Within RPBE//r2SCAN+rVV10, the etch step (*Si)(*SiH)2SiH + Br2(g) → (*Si)(*SiH)2SiBr + HBr(g) (Br2 replacing H) on Si(110) with a monolayer of H (one on each outermost Si atom) (in-plane cell area of 1.25 nm²) (remark: not checked against measurements) is found to have a ΔE_ads prior to reaction (< 0 when bound) of 0.03 eV and an overall reaction energy (isolated reactants to isolated products) of -1.52 eV.
Si on Hf's site next to interstitial O in HfZrO4 (Pc) (polar orthorhombic phase, Hf and Zr in alternate (001) planes, charge +2, at a 4-fold site of O, C1 symmetry, local vibrational mode: the 3rd highest of 5, mainly a stretch of O-O) was studied in PBEsol at r2SCAN's lattice (remark: its lab check passed, but had no case like this), where its harmonic vibrational wavenumber equals 893 cm⁻¹.
Within LAK on r2SCAN geometries, the nearest metal to an H on metal at interstitial H (charge -1) in a-InGaZnO (In:Ga:Zn = 2:3:1) (remark: such values missed their lab check; a learned potential made the glass; most sites include a lasting rearrangement of the glass; most sites probably have a lower form) is found to have a mean absolute ⁷¹Ga quadrupolar coupling constant C_Q over 15 sites where that atom is Ga of 19.8 MHz, a smallest magnitude of the ⁷¹Ga quadrupole coupling constant C_Q over 15 sites where the metal is Ga of 10.2 MHz, a max abs(C_Q) of ⁷¹Ga for 15 sites with Ga as that atom of 35.5 MHz, a std. dev. (1σ) of abs(C_Q) for ⁷¹Ga over 15 sites where the atom is Ga of 8.0 MHz, a mean absolute ⁷¹Ga quadrupolar coupling constant C_Q for the 7 GaO_3H_1 sites of 21.4 MHz and a mean absolute ⁷¹Ga quadrupolar coupling constant C_Q for the 6 GaO_4H_1 sites of 16.9 MHz.
Within rev-vdW-DF2, MoO2Cl2 adsorbed on Mo(321) precovered with 5.4 Si per nm² (1.11 nm² cell) (remark: it may split as it lands) is found to have a shortest adsorbate-surface Mo-Mo bond length of 2.51 Å, a nearest surface Si distance from adsorbate Mo of 2.92 Å, a nearest surface Mo distance from adsorbate Cl of 2.46 Å, a nearest surface Si distance from adsorbate O of 1.66 Å, a d_max(Mo-Cl) within the adsorbate of 2.46 Å and a d_max(Mo-O) within the adsorbate of 1.97 Å.
the intermediate in the aqueous oxidation of the Si-H bond of SiH(SiH3)2-H (a cluster model of silicon) by HO2⁻ (2 further explicit waters, etchant at 1 mol/L, multistep oxidation; at this point: adduct) was studied in ωB97M-V/SMD//B3LYP-D4, where its Si-H WBO (bond to leaving group) equals 0.90, its net atomic charge of the silicon centre from intrinsic atomic orbitals equals 0.41 e, its q_IAO(leaving H) equals -0.17 e and its Si-O Wiberg bond order (new bond) equals 0.36.
Within r2SCAN ΔSCF on r2SCAN+rVV10 geometries, a surface O atom (bonded to Ga and In; 2.8 Å below the adsorbate-free surface's top heavy atom) beside the adsorbed product of the step O-H* + O-AlMe(OiPr)* → (O)2Al(OiPr)* + CH4 (earlier: AlMe2(OiPr) monomer binds at O-H and loses Me as CH4) on amorphous InGaZnO4 with 6.9 OH per nm² (coverage 0.86 per nm²) (remark: its lab check passed, but had no case like this; one small patch, and a learned potential made the glass; the surface is metastable, as it has a lower form; the product may have lower forms) is found to have an EB(O 1s) (adsorbate-free surface E_vac = 0, calibrated to one experimental line) of 534.23 eV, a ΔBE(O 1s) vs. the substrate peak of -0.32 eV, an O 1s BE shift from the substrate line (initial-state part only) of -0.37 eV and an O 1s final-state shift vs. the substrate line of 0.05 eV.
orthorhombic (oIII, Pca2_1) ZrO2 with 1.56% of its oxygen sites left vacant without charge compensation (constrained to polar-phase (111) (ε_biaxial = -2%), own most stable orientation, Zr32O63 per cell) was studied in GGA-PBEsol (remark: not checked against measurements), where its shortest edge length of the pseudo-cubic unit cell equals 5.019 Å, its intermediate pseudo-cubic cell parameter equals 5.027 Å and its longest pseudocubic axis equals 5.206 Å.
Within ωB97M-V//r2SCAN+rVV10, the ligand transfer F* + AlCl(CH3)2 → CH3* + AlFCl(CH3), which hands CH3 to a top Zr atom (originally bonded to 6 F) on ZrF4(-111) in the β phase (cell area 1.80 nm²) (remark: not checked against measurements) is found to have a ΔE_ads before reaction (negative if bound) of -1.23 eV, an overall reaction energy, separated reactants to separated products of 0.49 eV, an E(adsorbed products) − E(separated reactants) of -1.24 eV and a desorption energy of the volatile product of 1.73 eV.
the gas-phase protolysis Sc(N(CH3)2)3 + N2H4 → Sc(N(CH3)2)2(NH2NH) + HN(CH3)2 was studied in ωB97X-D3(BJ), where its reacting Sc-N bond length in reactant 1 equals 2.00 Å, its Mayer bond order of the reacting Sc-N bond in the first reactant equals 0.88, its q(Sc) (Hirshfeld, reactant 1) equals 0.68 e, its d(H–N) of the reacting bond in the second reactant equals 1.02 Å and its Mayer's bond order for the reacting hydrogen-nitrogen bond in the second-listed reactant equals 0.99.
Si3H8 adsorbed on CsCl-type RuSi(110), Ru/Si termination, Si precoverage 14.4 nm⁻² (A = 0.97 nm²) was studied in rev-vdW-DF2, where its silicon–hydrogen bond length in the adsorbate equals 1.50 Å and its d_Si–Si of the adsorbed species equals 2.35 Å.
the product complex (PC) of the gas-phase ligand-transfer reaction Co(acac)2 + SiH2Cl2 → Co(acac)Cl + SiH2ClOC(CH3)(CHC(CH3)(O)) (quartet; acac: acetylacetonate) was studied in ωB97X-D3(BJ), where its S − ΣS(free reactants) at 298 K, 1 bar equals -168.4 J/(mol K), its additional inter-reactant Co–Cl bond distance equals 2.36 Å, its Mayer bond order of the extra cobalt–chlorine bond connecting the two reactant fragments equals 0.47, its Hirshfeld partial charge summed over the first reactant's atoms equals 0.26 e and its spin density summed over the first reactant's atoms equals 2.85.
Within PBEsol on r2SCAN+rVV10 geometries, a free-standing (100) film of 8 cation layers cut from rock salt (Fm-3m) GaN (2×2 cell, with 2 HF taken up on each face per 36 Å² cell) (remark: not checked against measurements) is found to have an energy difference between the parent bulk and wurtzite (P63mc), parent minus wurtzite of 873.2 meV per cation.
The etch step (*N)2(*NH)Si(SH) + HF(g) → (*N)2(*NH)SiF + H2S(g) (HF replacing SH) on NH2/NH-terminated β-Si3N4(0001) (6.0 NH2/nm², 6.0 NH/nm²) (in-plane cell area of 1.50 nm²) was studied in HSE06-D3(BJ)//r2SCAN+rVV10 (remark: not checked against measurements), where its ΔE_ads prior to reaction (< 0 when bound) equals -0.68 eV.
Within r2SCAN+rVV10 on rev-vdW-DF2 geometries, an ordered monolayer of the thiol C6H5F9S (R-SH → RS* + H*, R = 1H,1H,2H,2H-perfluorohexyl, H* on a surface anion) on pristine (110) surface of rutile TiO2 (remark: this kind of calculation missed its lab check; sensitive to the slab's thickness; at one density or more, protons moved, so the layer isn't quite the equation's product) is found to have a surface density that minimises the energy per adsorbed molecule (2.09, 2.61 and 3.49 compared) of 2.09 molecules/nm².
a free-standing (001) film of 10 cation layers cut from rutile (P42/mnm) GeO2 (2×2 cell, with 4 HF taken up on each face per 78 Å² cell) was studied in one-shot HSE06 on r2SCAN+rVV10 orbitals and geometries (remark: not checked against measurements), where its surface energy per unit area (mean of both faces, relative to the crystal and free HF at 0 K) equals 0.37 J/m², its 0 K formation energy E_f relative to bulk rutile (P42/mnm) and HF(g) equals 89.3 meV per cation and its integral adsorption energy per HF, starting from the uncovered film (negative for exothermic uptake) equals -2.194 eV.
SiH3N(CH3)2(a) → SiH2N(CH3)2(a) + H(a) on Si-terminated Mo3Si(110) predosed to a coverage of 16.3 O atoms/nm² (A = 1.35 nm²) was studied in r2SCAN+rVV10//rev-vdW-DF2 (remark: the same calculation in rev-vdW-DF2 missed its lab check on clean surfaces' barriers; the surface itself rearranges; counts from the reactant's rearranged layer; the top may be too high, as its layer is in a higher form than the reactant's; the search may have missed a lower arrangement of the layer; may include a further rebuilding of the surface; any barrier to entering the layer is left out), where its energy of the activated complex relative to the reactant in the gas phase equals -1.04 eV.